Computed values

The reaction OH(surface) + 1/2 Br2(g) → Br(surface) + 1/2 O2(g) + 1/2 H2(g) on OH-covered am-InGaZnO4 in a rearranged geometry, with 5.2 × 10¹⁴ OH/cm² replaced by Br (1.16 nm² surface cell) was studied in RPBE//r2SCAN+rVV10 (remark: not checked against measurements; a rebuilt layer, which a real surface needn't reach; one patch of a glass that a learned potential made), where its mean reaction energy (from zero up to this coverage) equals 1.36 eV.

Within DFT-PBEsol, the band of the Hf-Cl stretch of Cl bonded to Hf (the higher in wavenumber of 2 such; one mode per cell) at the reacting site after the step HfCl4 → HfCl3* + Cl* on clean p(2×2)-reconstructed Si(100) surface with asymmetric dimers (cell area 1.2 nm²) (remark: not checked against measurements; the product may have lower forms; rough, from few k-points) is found to have an infrared intensity (per cell, summed over both in-plane directions) of 18 km/mol.

Within ωB97M-V//r2SCAN+rVV10, the reaction O-H* + HfCp(NMe2)3 → O-Hf(C5H5)(NMe2)2* + HNMe2 (HfCp(NMe2)3 = (cyclopentadienyl)tris(dimethylamido)hafnium) on a-HfO2 with an OH site density of 6.7 sites/nm² (1.19 nm² supercell) (remark: r2SCAN+rVV10 missed its lab check on barriers; a lower path may exist; includes a rearrangement of the surface; one patch of a glass that a learned potential made) is found to have an activation barrier (from the adsorbed state) of 0.07 eV.

Within HSE06 + Boltzmann transport with a constant mean free path, Rh2P (Fm-3m) (r2SCAN-optimized geometry) (remark: not checked against measurements) is found to have a transverse orbital magnetoresistance Δρ/ρ (averaged over three axes, with field times mean free path at 100 T nm) of 0.27 %, a transverse orbital magnetoresistance Δρ/ρ (averaged over three axes, with field times mean free path at 1000 T nm) of 13 %, a longitudinal orbital magnetoresistance Δρ/ρ (averaged over three axes, with field times mean free path at 100 T nm) of 0.075 % and a longitudinal orbital magnetoresistance Δρ/ρ (averaged over three axes, with field times mean free path at 1000 T nm) of 2.0 %.

Within DD-RSH-CAM, a Be_W center in 2H-WS2 (P63/mmc) (remark: a lower state may be missing) is found to have a lowest stable charge of -2 e.

Ge_Si-v_Si in fluorite-type CoSi2 (lowest-energy structure on the migration pathway) was studied in RPBE (remark: a rival form or path lies close; not checked against measurements), where its relaxation volume equals -1.1 Å³.

tetragonal ZrO2:Y,Nb (P42/nmc, 6.25% Y and 6.25% Nb relative to all cations) (ε_xx = ε_yy = -2% referred to the polar phase's (001) plane, this phase's own lowest-energy orientation, one SQS realization, Zr28Y2Nb2O64) was studied in DFT-PBEsol (remark: not checked against measurements), where its shortest edge of the pseudocubic cell equals 4.957 Å, its middle edge of the pseudocubic cell equals 5.156 Å and its longest edge of the pseudocubic cell equals 5.185 Å.

the Σ57 (774)[1-10] symmetric tilt grain boundary in bcc Ta was studied in PBEsol + Landauer transport (remark: the same calculation in r2SCAN missed its lab check), where its specific resistance equals 0.618 fΩ m², its mean electron reflection probability equals 52.1 % and its Landauer conductance per area equals 0.8431 ×10¹⁵ S/m².

Within ωB97M-V//r2SCAN+rVV10, the reaction Al(OCH3)3* → Al vacancy + Al(OCH3)3(g) at a top Al atom (originally bonded to 4 F and 2 O) on amorphous AlOF model (for a reconstructed variant of the surface, lateral cell area 1.39 nm²) (remark: not checked against measurements; one site of one small amorphous model) is found to have a desorption energy of the etch product of 6.53 eV.

Within rev-vdW-DF2, acetic acid adsorbed on Ru(0001), with a quarter layer of O in hcp hollows (2×2) (coverage 0.99 per nm², intact) (remark: not checked against measurements) is found to have an adsorption energy (negative if bound) of -1.18 eV.

The reaction MoOCl4 → MoOCl3* + Cl* at a full inhibitor layer of butanal (bound by butanal → C4H7O* + ½ H2; 5.6 per nm²), less one molecule per cell, on clean TiN(100) surface (10 Pa gas pressure, 1.78 nm² cell) was studied in transition-state theory on optB88-vdW//r2SCAN+rVV10 (remark: not checked against measurements; from a constrained structure, not a true saddle; other bonds change too; with estimated vibrations), where its log10 of the reverse rate constant in s⁻¹ (400 °C) equals 12.0.

Within optB88-vdW//r2SCAN+rVV10, bis(ethylcyclopentadienyl)ruthenium adsorbed on a full inhibitor layer of hexamethyldisilazane (bound by SiMe3(NHSiMe3) + H* → SiC3H9* + SiC3H11N; 0.7 per nm²) on methylated amorphous SiO2 (a model of SiOCH), with 2.8 Si-CH3 and 1.4 OH per nm² (1.45 nm² cell) (remark: not checked against measurements; one patch of a glass that a learned potential made; the slab may have a lower form) is found to have a molecular adsorption energy (negative if bound) of -0.97 eV.

Within DFT (r2SCAN), the bcc Mo(001)/Cl (6.7 atoms/nm²)/bcc Mo(001) interface (bottom-to-top order, close-packed directions parallel) (remark: an idealized interface; a lower electronic state may exist) is found to have a net Bader charge per area of the Cl of -4.9 e/nm².

Within rev-vdW-DF2//r2SCAN+rVV10, the reaction OH* + EtSH → SEt* + H2O (surface group's replacement) on (0001)-oriented α-Al2O3 with a hydroxylated surface, 15.3 bridge-bonded OH per nm² (1.37 nm² surface cell) (remark: not checked against measurements; a lower path may exist; the product isn't quite the equation's) is found to have an activation barrier (from the adsorbed state) of 2.60 eV, a transition-state energy (relative to the separated reactants) of 2.12 eV, a reverse barrier (from the adsorbed products) of 0.76 eV and an overall barrier (largest rise from any state to a later one, desorption included) of 2.70 eV.

Within r2SCAN+rVV10, an isolated Cu adatom on Cu(111) with 0.25 ML of Pb substituted into the surface layer (remark: not checked against measurements; the added element's arrangement is assumed) is found to have a hopping diffusion barrier in the easiest direction of 0.504 eV and a barrier for exchange with a surface atom of 0.951 eV.

one Mn atom on a free-standing 1H-WSe2 monolayer with a top-bottom Se vacancy pair at the closest possible separation was studied in r2SCAN+rVV10 (remark: not checked against measurements; assumes that the spin changes freely), where its barrier to pass through the sheet from where it lands equals 2.77 eV.